Simulation summary

CaS3 in Aea2 | WC | theoretical lowest direct band-gap energy E_dir: 0.673 eV
trigonal Al2BP3 in P3m1, trigonal | WC | theoretical lowest direct band-gap energy E_dir: 1.242 eV
orthorhombic Ti3GeO8 in Pmmm, orthorhombic, at the lattice parameters of Sn3GeO8 | GW (G₀W₀@r2SCAN) | theoretical lowest direct band-gap energy E_dir: 2.192 eV
LiYS2 in R3m | DFT-LDA | theoretical lowest direct band-gap energy E_dir: 2.557 eV
triclinic SnHfSiGeO7 in P1, triclinic, uniaxial strain ε = -1.2% along [001] | rev-vdW-DF2 | theoretical lowest direct band-gap energy E_dir: 3.066 eV
orthorhombic Pb3SnTe4 in Cmmm, orthorhombic | r²SCAN | theoretical lowest direct band-gap energy E_dir: 0.636 eV
tetragonal AgMn2InTe4 in I-42m, tetragonal, (001) plane strained biaxially by +0.75% | DD-RSH-CAM | theoretical lowest direct band-gap energy E_dir: 2.104 eV | maximum site-projected spin moment: 4.728 Bohr magnetons
monoclinic Sc2Te2Se in Cc, monoclinic, +1.5% [010]/[001] shear strain | DSH | theoretical lowest direct band-gap energy E_dir: 1.541 eV